We ran DFT (PBEsol) on TaNbMoP3 (tantalum niobium molybdenum phosphide) (Amm2, no. 38) and found that its lowest q = 0 optical phonon frequency ν_opt (minus sign if imaginary) is 93.58 cm-1.
When a neutral Ti-on-vanadium antisite (Ti_V) (site 2 of 2) in TiV2MoN4 (titanium vanadium molybdenum nitride) (P3m1, no. 156) (simulation box of 32 atoms) is calculated with hybrid DFT (HSE06), the density of states N(E) averaged over approximately EF ± 0.4 eV is 0.288 states/eV per atom.
We ran DFT (PBEsol) on RuRhTe4 (ruthenium rhodium telluride) (P21/c, no. 14) and found that its E_f is -0.39 eV atom⁻¹.
When Rh substituting for Co (next to 2 Co, 4 Fe and 6 Pd) in Fe2Co3Pd3 (P-4m2) (1 in 12) is calculated with DFT (PBEsol), the unit cell dimension a is 3.704 Å, the unit cell dimension c is 7.290 Å, the average distance from the dopant site to its 12 nearest neighbors is 2.637 Å and the ΔV/V (per-atom volumes) is 0.981 %.
When a (010) slab of ScInZnSe3 (scandium indium zinc selenide) (P21/m, no. 11) (slab thickness = 7.8 Å) is calculated with TPSS, the E_vac − E_CBM is 3.48 eV.
We ran DFT (r2SCAN) on a (110) slab of intermetallic AgCu9 (P4/mmm, no. 123) (slab thickness = 3.7 Å) (remark: doubtful) and found that its density of states N(E) averaged over approximately EF ± 0.2 eV is 0.222 states/eV per atom.
We ran PBEsol+DMFT on a (100) slab of BaMoFeP2 (barium molybdenum iron phosphide) (I-4m2, no. 119) (slab thickness = 7.7 Å) and found that its max. long-lived d moment (PM state) is 1.909 Bohr magnetons and its maximum short-time (τ = 0) d-shell moment is 2.288 Bohr magnetons.
We ran DFT (r2SCAN) on neutral interstitial H (H_i) in BaUSi2O8 (Cmcm, no. 63) (simulation box of 24 atoms) (remark: doubtful: differences from other cells or methods may come from unequal k-meshes, smearings or other settings) and found that its largest single-site spin moment (m_max) is 0.349 Bohr magnetons.
We ran hybrid DFT (HSE06) on the (010) surface of Pd4Au3Sn2 (C2/m) (6.2 Å film) and found that its computed VBM–CBM gap is 0.00 eV.
We ran DFT (r2SCAN) on the (11-20) surface of SrCuP (P-6m2) (10.1 Å film) and found that its surface energy is 0.99 J/m2.
We ran LDA+SOC on a (110) slab of intermetallic MgZrRhIn (F-43m, no. 216) (slab thickness = 11.6 Å) and found that its E_vac − EF is 4.07 eV.
When Hf4AuGaN2 (P-6m2) is calculated with MACE-MPA-0 (machine-learned potential), the lowest q = 0 optical phonon frequency ν_opt (minus sign if imaginary) is 41.90 cm-1.
When Sc4Te3Se3 (C2) is calculated with hybrid DFT (HSE06), the enthalpy of mixing ΔH_mix from the R-3c end members Sc2Te3 and Sc2Se3 is 36.80 meV atom⁻¹.
When a (110) slab of HfZr3CN3 (P4mm, no. 99) (slab thickness = 6.9 Å) is calculated with HISS (remark: doubtful: it includes the strain energy of another functional's geometry), the surface energy is 1.65 J/m2.
When substitutional Ge on the Sn site (GeSn) in Pb5SnS5Se (P3m1, no. 156) (1 in every 4 substituted) is calculated with DFT (PBEsol), the computed energy gap between occupied and unoccupied states is 0.144 eV.
When substitutional Pb on the In site (PbIn) in intermetallic MgPt2In (P4/mmm, no. 123) (1 in every 8 substituted) is calculated with DFT (PBEsol), the density of states N(E) averaged over approximately EF ± 0.4 eV is 0.308 states/eV per atom.
When intermetallic UFeGa (P-62m, no. 189) is calculated with DFT (PBEsol), the computed VBM–CBM gap is 0.00 eV.
We ran HSEsol on a 2D slab of PtSe2 (platinum selenide) (R-3m, no. 166) (1 layer thick) (remark: doubtful: this k-mesh is coarse for a metal) and found that its E_vac − E_CBM is 4.24 eV.
When the (001) surface of Rb2MoO2S2 (C2/c) (12.7 Å film) is calculated with r2SCAN+SOC, the E_vac − E_CBM is 3.32 eV.
When substitutional Nb on the Ti site (NbTi) in intermetallic TiAl3 (C2/m, no. 12) (1 in every 9 substituted) is calculated with DFT (PBEsol) (remark: doubtful: it relaxed to a cell whose proportions differ from the given one's by over 8%), the substitution energy E_sub is 0.20 eV.
We ran PBEsol+DMFT on substitutional Hf on the Ta site (HfTa) (site 1 of 2) in TiTaC (titanium tantalum carbide) (R3m, no. 160) (1 in every 8 substituted) and found that its max. long-lived d moment (PM state) is 0.114 Bohr magnetons and its maximum short-time (τ = 0) d-shell moment is 1.562 Bohr magnetons.
We ran DFT (PBEsol) on a neutral missing N atom (VN) (next to 2 Al) in ordered In0.4Al0.6N (C2, no. 5) (30-atom supercell, elemental reference states) and found that its defect formation energy is 3.35 eV.
We ran DFT (PBEsol) on substitutional Na on the Zr site (NaZr) in intermetallic Sc3Zr (P-6m2, no. 187) (1 in every 9 substituted) and found that its substitution energy E_sub is 1.38 eV.
When intermetallic FePd4Co3Pt (Cm, no. 8) is calculated with HISS, the computed VBM–CBM gap is 0.00 eV.